First-principles data

Calculations on the orthorhombic ordered Si0.5Ge0.5O2 (010) surface in Cmmm (thickness t = 15.5 Å) with DFT-PBE yield an ionization energy of 7.68 eV.